| Crystal | Case | Theory | Remark | Molecular E_ads, negative for exothermic adsorption [eV] |
|---|---|---|---|---|
| bare Ru(0001) slab | bis(ethylcyclopentadienyl)ruthenium adsorbed on a full inhibitor layer of trichloro(propyl)silane (bound by Si(nPr)Cl3 → SiC3H7Cl* + 2 Cl*; 1.3 per nm²), 1.57 nm² cell | r2SCAN+rVV10 | not checked against measurements | -1.73 |